[r²SCAN] Ag2BeSnTe4 [I-42m, tetragonal], (110) surface: surface energy per unit area = 0.31 J/m2
[r²SCAN] Pd13Se2 [P-1, triclinic], (001) surface: surface energy per unit area = 0.91 J/m2
[r2SCAN+rVV10] AgAl5O8 [F-43m], (110) surface: surface energy per unit area = 1.21 J/m2
[r2SCAN+rVV10] Ag2PbHgSe3S [Cm, monoclinic], (11-1) surface: surface energy per unit area = 0.40 J/m2
[r²SCAN] Heusler Co2MnSb, (110) surface: surface energy per unit area = 1.60 J/m2
[r²SCAN] YIr3 [R-3m, rhombohedral], (02-21) surface: surface energy per unit area = 2.16 J/m2
[r²SCAN] K2MgSnTe4 [I-42m], (110) surface (remark: may be polar): surface energy per unit area = 0.61 J/m2
[GGA-PBEsol] Hf2TiSi2 [P4/mbm, tetragonal], (301) surface: surface energy per unit area = 2.41 J/m2
[r²SCAN] MnPt6Zn5 [Cmmm, orthorhombic], (100) surface: surface energy per unit area = 1.81 J/m2
[r2SCAN+rVV10] AgBiOS [P4/nmm, tetragonal], (001) surface (remark: may be polar): surface energy per unit area = 0.94 J/m2
[r2SCAN+rVV10] MgBe2Te3 [Cc], (010) surface: surface energy per unit area = 0.52 J/m2
[r²SCAN] Sr4Zr3TiO12 [P2_1, monoclinic], (001) surface: surface energy per unit area = 1.24 J/m2